Calculations on rhombohedral B2CScTi (space group R3m) with r²SCAN yield an energy of formation of -0.88 eV/atom.

Calculations on Nd3ZrSb5 (space group P63/mcm) with r2SCAN+rVV10 (remark: 4f levels left out) yield a calculated band gap of 0.00 eV.

With HSE06, we obtain for LaHgMo2O8 (space group P-1) a calculated least direct gap of 4.12 eV.

With r2SCAN, from the Fermi surface, we obtain for tetragonal BiIr2Y5 (space group I4/mcm) a mean plasma frequency of 2.21 eV.

With HSE06, we obtain for orthorhombic GaInO3 (space group Pna21) a calculated least direct gap of 3.38 eV, a density of 6.49 g/cm³ and an energy above competing phases of 44 meV/atom. Experiment gives GaInO3 (β-Ga2O3 type, C2/m) a band gap of 3.3 eV (approximate).

With r²SCAN, we obtain for hexagonal Al3C3NSc2 (space group P63/mmc) a net moment of 0.00 μB/atom.

With a learned potential, quasi-harmonic to first order, on a structure that the potential relaxed and DFT didn't, we obtain for CsLa2CuSe4 (space group Cmcm) a mean linear thermal expansion at 300 K by a learned potential of 14.1 10⁻⁶/K, a mean linear thermal expansion from 300 to 1000 K by a learned potential of 14.4 10⁻⁶/K, a mean Grüneisen parameter at 300 K by a learned potential of 1.43, a thermal pressure coefficient at 300 K by a learned potential of 1.93 MPa/K, a thermal expansion along a at 300 K by a learned potential of 14.7 10⁻⁶/K and a thermal expansion along b at 300 K by a learned potential of 10.2 10⁻⁶/K.

With scattering in proportion to the density of states in r2SCAN, we obtain for rhombohedral LiSbTe2 (space group R-3m) (temperature: 600, doping: 19) a Seebeck coefficient with 10¹⁹ electrons per cm³ at 600 K, with scattering in proportion to the density of states of -365 μV/K and a Seebeck coefficient with 10¹⁹ holes per cm³ at 600 K, with scattering in proportion to the density of states of 380 μV/K.